Simulation summary

* (010) CaGa₂Sr surface (space group Amm2), 8.5 Å thin film: PET-OMat-S (machine-learned potential) γ_surf 0.6 J m-2
* (11-20) HfP₂Sb₂Zr₃ surface (space group P3m1), 7.6 Å thin film: HSE06 (remark: doubtful: it includes the strain energy of another functional's geometry) γ_surf 1.7 J m-2
* (001) HgPd surface (space group P2₁3), 13.0 Å thin film: HSE06 (remark: doubtful: it includes the strain energy of another functional's geometry) γ_surf 0.7 J m-2
* (100) Eu₅Pd₂ surface (space group C2/c), 8.2 Å thin film: PBEsol γ_surf 0.7 J m-2
* (110) Al₂GeTe surface (space group I-42d), 19.0 Å thin film: HSE06 γ_surf 0.7 J m-2
* (101) GeMn₂Se₄ surface (space group I-42m), 10.1 Å thin film: PBEsol (remark: not the ground state) γ_surf 0.4 J m-2
* (100) MnW₄ surface (space group I4/m), 3.4 Å thin film: SevenNet-0 (machine-learned potential) γ_surf 3.3 J m-2
* (110) Ir₅ScTi₄ surface (space group P4/mmm), 4.2 Å thin film: PBEsol γ_surf 2.2 J m-2
* (101) As₂Ta surface (space group I4/mmm), 9.5 Å thin film: LDA (remark: doubtful: it includes the strain energy of another functional's geometry) γ_surf 1.0 J m-2
* (010) GaLa₃Si surface (space group P2₁/m), 4.9 Å thin film: MS1 (remark: doubtful: it includes the strain energy of another functional's geometry) γ_surf 0.8 J m-2
* (100) Ca₂CuFeO₃S surface (space group P4/nmm), 7.5 Å thin film: r2SCAN γ_surf 0.9 J m-2
* (001) AgCu₃ surface (space group Imma), 7.4 Å thin film: r2SCAN γ_surf 1.2 J m-2